Calculated properties

Q: What does harmonic transition-state theory on optB88-vdW//rev-vdW-DF2 give for the reaction Ru(C6H6)(chd)* + O* → Ru(cyclo[CCHCHCHCHCH])(chd)* + OH* on Ru(0001) precovered with 5.0 O per nm² (1.59 nm² cell, chd: 1,3-cyclohexadiene) (remark: the same calculation in rev-vdW-DF2 missed its lab check on clean surfaces' barriers; the barrier may be too high, as the path starts above the reactants' lowest state; a lower path, on which other bonds change too, may exist; may be too fast, as any rise to the separated fragments isn't counted)?
A: The log10 of the forward rate constant in s⁻¹ (200 °C, per site at unit coverages) is -3.7, the log10 of the forward rate constant in s⁻¹ (300 °C, per site at unit coverages) is -0.7 and the log10 of the forward rate constant in s⁻¹ (400 °C, per site at unit coverages) is 1.3.

Q: What does harmonic transition-state theory on RPBE//rev-vdW-DF2 give for the reaction Me-amd* + HI* → HMe-amd* + I* on Ir(111) (HMe-amd: N,N'-dimethylacetamidine, Me-amd: N,N'-dimethylacetamidinate)?
A: The log10 of the forward rate constant in s⁻¹ (200 °C, per site at unit coverages) is 6.7, the log10 of the forward rate constant in s⁻¹ (300 °C, per site at unit coverages) is 7.5, the log10 of the forward rate constant in s⁻¹ (400 °C, per site at unit coverages) is 8.2 and the log10 of the backward rate constant in s⁻¹ (300 °C, per site at unit coverages) is 0.9.

Task: estimate the harmonic transition-state theory on r2SCAN+rVV10//rev-vdW-DF2 result for the reaction CH3OH* → CH2OH* + H* on Ni/Si-terminated NiSi(010) (axes b < a < c) (remark: the same calculation in rev-vdW-DF2 missed its lab check on barriers).
Answer: log10 of the forward rate constant in s⁻¹ (200 °C) -0.9, log10 of the forward rate constant in s⁻¹ (300 °C) 1.3, log10 of the forward rate constant in s⁻¹ (400 °C) 2.9, log10 of the backward rate constant in s⁻¹ (300 °C, per site at unit coverages) -3.5 and log10 of the reaction probability per collision from the gas (300 °C) -6.0

Task: estimate the harmonic transition-state theory on optB88-vdW//rev-vdW-DF2 result for the reaction MoH2Cp2* → MoH2(cyclo[CCHCHCHCH])(Cp)* + H* on Mo(110) precovered with 1.1 (Cp) per nm² (1.75 nm² cell) (remark: the same calculation in rev-vdW-DF2 missed its lab check on clean surfaces' barriers; it may split as it lands; may be too fast, as any rise to the separated fragments isn't counted).
Answer: log10 of the forward rate constant in s⁻¹ (200 °C) 4.0, log10 of the forward rate constant in s⁻¹ (300 °C) 5.6 and log10 of the forward rate constant in s⁻¹ (400 °C) 6.8

Q: What does harmonic transition-state theory on rev-vdW-DF2 give for the elementary step Rh(CH2CHCH2)3* → Rh(CH2CHCH2)2(CH2CHCH)* + H* on H-covered Rh(111) with 12.7 preadsorbed H atoms per nm² (surface cell area 1.57 nm²) (remark: this method missed its lab check on clean surfaces' barriers; may be too fast, as any rise to the separated fragments isn't counted)?
A: The log10 of the forward rate constant in s⁻¹ (200 °C) is 8.0, the log10 of the forward rate constant in s⁻¹ (300 °C) is 8.8 and the log10 of the forward rate constant in s⁻¹ (400 °C) is 9.4.

Task: estimate the harmonic transition-state theory on r2SCAN+rVV10//rev-vdW-DF2 result for AlH(N(CH3)3)* → Al(N(CH3)3)* + H* on W(110) (remark: the same calculation in rev-vdW-DF2 missed its lab check on barriers).
Answer: log10 of the forward rate constant in s⁻¹ (200 °C) 12.7, log10 of the forward rate constant in s⁻¹ (300 °C) 12.8, log10 of the forward rate constant in s⁻¹ (400 °C) 12.9 and log10 of the backward rate constant in s⁻¹ (300 °C, per site at unit coverages) 10.5

Task: estimate the harmonic transition-state theory on optB88-vdW//rev-vdW-DF2 result for the reaction RuH(PF3)2* → Ru(PF3)2* + H* on Al-terminated RuAl(100) (remark: the same calculation in rev-vdW-DF2 missed its lab check on barriers).
Answer: log10 of the forward rate constant in s⁻¹ (200 °C) 3.9, log10 of the forward rate constant in s⁻¹ (300 °C) 5.6, log10 of the forward rate constant in s⁻¹ (400 °C) 6.7 and log10 of the backward rate constant in s⁻¹ (300 °C, per site at unit coverages) 7.5

Q: What does harmonic transition-state theory on RPBE//rev-vdW-DF2 give for loss of a C atom from CH2C* to the Al-terminated Al3Ta(110) surface, leaving CH2* + C*?
A: The log10 of the forward rate constant in s⁻¹ (200 °C) is -6.8, the log10 of the forward rate constant in s⁻¹ (300 °C) is -3.3, the log10 of the forward rate constant in s⁻¹ (400 °C) is -0.8 and the log10 of the backward rate constant in s⁻¹ (300 °C, per site at unit coverages) is 3.9.

Q: What does harmonic transition-state theory on optB88-vdW//rev-vdW-DF2 give for Cl–Si bond cleavage in adsorbed SiCl, leaving Cl* and Si*, on tetragonal MoSi2(112) with Si termination (remark: the same calculation in rev-vdW-DF2 missed its lab check on barriers; the surface itself rearranges; the saddle has no imaginary mode on a rigid slab; the saddle is mainly another motion than the bond's breaking)?
A: The log10 of the forward rate constant in s⁻¹ (200 °C) is 10.3, the log10 of the forward rate constant in s⁻¹ (300 °C) is 10.7 and the log10 of the forward rate constant in s⁻¹ (400 °C) is 11.0.

Q: What does harmonic transition-state theory on optB88-vdW//rev-vdW-DF2 give for the bond scission of adsorbed CH3OH that gives CH2OH* and H* on platinum (111) (remark: the same calculation in rev-vdW-DF2 missed its lab check on barriers)?
A: The log10 of the forward rate constant in s⁻¹ (200 °C) is 6.4, the log10 of the forward rate constant in s⁻¹ (300 °C) is 7.5, the log10 of the forward rate constant in s⁻¹ (400 °C) is 8.3, the log10 of the backward rate constant in s⁻¹ (300 °C, per site at unit coverages) is 5.2 and the log10 of the reaction probability per collision from the gas (300 °C) is -3.6.

Q: What does harmonic transition-state theory on rev-vdW-DF2 give for chlorine transfer from HfNCl* to the Hf/N-terminated HfN(100) surface to give HfN* and Cl* (remark: this method missed its lab check on barriers; the program warned about an electronic state)?
A: The log10 of the forward rate constant in s⁻¹ (200 °C) is 5.6, the log10 of the forward rate constant in s⁻¹ (300 °C) is 6.8, the log10 of the forward rate constant in s⁻¹ (400 °C) is 7.6 and the log10 of the backward rate constant in s⁻¹ (300 °C, per site at unit coverages) is 9.8.

Q: What does harmonic transition-state theory on r2SCAN+rVV10//rev-vdW-DF2 give for the reaction C2H5* + O* → C2H4* + OH* on Cu(111) (remark: the same calculation in rev-vdW-DF2 missed its lab check on barriers)?
A: The log10 of the forward rate constant in s⁻¹ (200 °C, per site at unit coverages) is 5.7, the log10 of the forward rate constant in s⁻¹ (300 °C, per site at unit coverages) is 7.0, the log10 of the forward rate constant in s⁻¹ (400 °C, per site at unit coverages) is 7.8 and the log10 of the backward rate constant in s⁻¹ (300 °C, per site at unit coverages) is 2.4.

Task: estimate the harmonic transition-state theory on r2SCAN+rVV10//rev-vdW-DF2 result for CH2C_ad → CHC_ad + H_ad on PtSi (011) (Si-terminated, axes b < a < c) (remark: the same calculation in rev-vdW-DF2 missed its lab check on barriers; the surface itself rearranges).
Answer: log10 of the forward rate constant in s⁻¹ (200 °C) 6.5, log10 of the forward rate constant in s⁻¹ (300 °C) 7.7 and log10 of the forward rate constant in s⁻¹ (400 °C) 8.5

Task: estimate the harmonic transition-state theory on RPBE//rev-vdW-DF2 result for the reaction HCl* → Cl* + H* on Si-terminated C54-TiSi2(111) precovered with 7.3 Cl per nm² (1.36 nm² cell) (remark: the surface itself rearranges; the layer rearranges into a lower form than its reference; the layer has a lower arrangement that the search missed; counts from the reactant's rearranged layer; the top may be too high, as its layer is in a higher form than the reactant's; may include a further rebuilding of the surface; the reactant is unbound in this method, so this means little).
Answer: log10 of the forward rate constant in s⁻¹ (200 °C) 9.4, log10 of the forward rate constant in s⁻¹ (300 °C) 9.8 and log10 of the forward rate constant in s⁻¹ (400 °C) 10.0

Q: What does harmonic transition-state theory on rev-vdW-DF2 give for the bond-breaking step that turns adsorbed CH3CHCH into adsorbed CH2CHCH plus hydrogen adatom on Al/Ir-terminated IrAl(110) (remark: this method missed its lab check on barriers)?
A: The log10 of the forward rate constant in s⁻¹ (200 °C) is 3.8, the log10 of the forward rate constant in s⁻¹ (300 °C) is 5.4, the log10 of the forward rate constant in s⁻¹ (400 °C) is 6.5 and the log10 of the backward rate constant in s⁻¹ (300 °C, per site at unit coverages) is 4.6.

Q: What does harmonic transition-state theory on rev-vdW-DF2 give for the surface reaction CH3NH_ads → CH3_ads + NH_ads at the Al/Co-terminated (110) surface of CoAl (remark: this method missed its lab check on barriers)?
A: The log10 of the forward rate constant in s⁻¹ (200 °C) is 0.3, the log10 of the forward rate constant in s⁻¹ (300 °C) is 2.6, the log10 of the forward rate constant in s⁻¹ (400 °C) is 4.2 and the log10 of the backward rate constant in s⁻¹ (300 °C, per site at unit coverages) is -4.1.

Task: estimate the harmonic transition-state theory on optB88-vdW//rev-vdW-DF2 result for the reaction Ti(Cp)* → Ti* + (Cp)* on N/Ti-terminated TiN(100) (remark: the same calculation in rev-vdW-DF2 missed its lab check on barriers; the saddle has no imaginary mode on a rigid slab).
Answer: log10 of the forward rate constant in s⁻¹ (200 °C) -4.6, log10 of the forward rate constant in s⁻¹ (300 °C) -1.6, log10 of the forward rate constant in s⁻¹ (400 °C) 0.5 and log10 of the backward rate constant in s⁻¹ (300 °C, per site at unit coverages) 12.5